Simulation summary

Formula, Symmetry, Case, Theory, Remark, Mean electron mass [m_e], measured
HfLi2SSe2, "C2/m, No. 12", -, WC, doubtful, 0.73, -
silver(I) telluride (Ag2Te), "Cmcm, No. 63", -, OFR2, doubtful: the gap is so narrow that the bands may be inverted, 0.21, "Ag2Te (β, Fm-3m): electron mass 0.11 m_e"
XeC2O4F2, C2/m, -, rVV10, -, 2.28, -
Zn3STe2, "P3m1, No. 156", -, GLLB-SC, -, 0.15, -
carbon dioxide-III, "Cmce, No. 64", -, HSE06+D3, -, 0.71, -
C4H8N2O2Se, "P-1, No. 2", +3% uniaxial deformation along [010], HSE06+D3, doubtful: the differences between the cells may be largely numerical noise or rounding, 3.16, -
PtZrS4, "P-1, No. 2", -, rVV10, -, 0.96, -
WRbCsO4, "I-4, No. 82", -, r²SCAN, -, 0.65, -
InAl4P2Sb3, "Imm2, No. 44", +0.75% uniaxial deformation along [001], WC, doubtful, 0.38, -
TlHgCsCl6, "P312, No. 149", +1% uniaxial deformation along [11-20], HSE, -, 0.85, -
Ba2PbTe3, P-3m1, +1% biaxial strain in the (0001) plane, r²SCAN, -, 0.30, -
C8H2Cl4O4, "C2/m, No. 12", pressurized to 4.5 GPa, LDA, doubtful, 1.80, -
CClN, "R3m, No. 160", -, MVS, -, 1.12, -
AuCuK2C4, "P4/mmm, No. 123", -, r²SCAN, -, 0.46, -
SnPSe, Pnna, -, r2SCAN+rVV10, -, 0.57, -
PbB2S4, "I422, No. 97", -, GGA-PBEsol, doubtful, 0.78, -
PdNiNa2Cs2Se4, "Pmm2, No. 25", -, AM05+U, -, 0.56, -
HfCo2NiO6, "R3, No. 146", +1.6% isotropic strain within the (0001) plane, GGA-PBEsol, -, 2.42, -
V2HfBaO8, "P-3m1, No. 164", -, r²SCAN, -, 1.21, -
BaSr3O3, Imm2, -1% biaxial strain in the (001) plane, PBEsol+D3(BJ), doubtful, 0.32, -
W3Se3S2Te, Cm, +6.75% shear strain between [100] and [010], GGA-PBEsol, -, 0.61, -
ScSbIn2O6, "R3, No. 146", -, GGA-PBEsol, -, 0.69, -
C12H4P2Se2, P-1, -, HSE06+D3(BJ), doubtful, 1.63, -
lithium aluminum selenide (LiAlSe2), "Aem2, No. 39", -, WC, -, 0.29, -